Simulation summary

We ran r²SCAN on CuIn<sub>2</sub>PSe<sub>2</sub> in I-4m2, #119 and found that its density is 5.35 g/cm^3, its energy relative to the most stable decomposition products is 7 meV atom⁻¹ and its E<sub>coh</sub> per atom is 3.35 eV/atom. When Th<sub>2</sub>SbN<sub>2</sub> in I4/mmm, #139 is calculated with r²SCAN, the bulk modulus B<sub>0</sub> is 77 GPa. We ran LDA on the AlTa<sub>11</sub>N<sub>12</sub> (10-10) surface in R32, #155 and found that its surface energy per unit area is 3.02 J/m². When Mn<sub>13</sub>Fe<sub>2</sub> in C2/m, #12 is calculated with r²SCAN (remark: the magnetic order is undecided), the magnetic moment per atom is 0.00 μB per atom.